First-principles data

According to r2SCAN meta-GGA, Ca6CuGa5 (Cmmm) has an interband ε_2 at 3 eV of 7.6 and an interband ε_2 at 5 eV of 4.7.
At the r2SCAN meta-GGA level, monoclinic AgAlO7P2 (P2_1/c) shows a bulk modulus B of 112 GPa.
According to r2SCAN meta-GGA, monoclinic AuNaSe2 (P2_1/c) has a b-axis hole mass m_h,b of 1.1 m₀, a m_h* at 4° from [101] of 2.0 m₀ and a m_h* at 2° from [10−1] of 4.0 m₀.
At the r2SCAN meta-GGA level, rhombohedral B6Co12Nd (R-3m) shows a volume per atom of 10 Å³/atom.
According to r2SCAN meta-GGA, LaGeN2 (C2/c) has a hull distance of 64 meV per atom, a cohesive energy E_c of 5.23 eV atom⁻¹ and a mass density of 6.20 g/cm³.
According to r2SCAN meta-GGA, Ir2HfGa (I4/mmm) has a shear modulus μ of 98.5 GPa, a Young's modulus of 259 GPa, a Poisson's ratio σ of 0.32, a mass density of 16.9 g/cm³, a hydrostatic bulk modulus of 236 GPa and an A^U of 0.63.
According to r2SCAN meta-GGA, tetragonal CaCoRuSi2 (I-4m2) has a bulk modulus B of 121 GPa.
According to r²SCAN+rVV10 shifted to the HSE06 gap, RbSrDyCl6 (P-31c) (remark: 4f levels left out) has a lowest photon energy with direct absorption coefficient α_dir ≥ 1 μm⁻¹ of 6.98 eV, a computed excess of the optical onset over the energy gap of 0.05 eV, a lowest photon energy with direct absorption coefficient α_dir ≥ 10 μm⁻¹ of 7.07 eV, a linear absorption coefficient (direct transitions, 589 nm) of 0.00 per μm and a limiting efficiency of a 0.5-micrometre-thick solar cell based on the direct absorption spectrum of 0.0 %.
At the r²SCAN+rVV10 level, rhombohedral Br6CsPu (R-3m) shows a hole effective mass m_h* in the (001) plane of 1.2 m₀ and a m*_h,∥c of 1.8 m₀.
According to r2SCAN meta-GGA, tetragonal AcF4Fr (P4/mmm) has an electron band mass of 0.48 m₀.
At the r2SCAN meta-GGA level, tetragonal GePt5Si (P4/mmm) shows a L* value of 84, a CIELAB red-green coordinate a* of 1, a b* value of 1 and a chroma C* of 1.
According to r2SCAN meta-GGA, La2Ir3PtGe4 (P-4m2) has a resistivity × MFP, worst axis of 73.6 ×10⁻¹⁶ Ω m².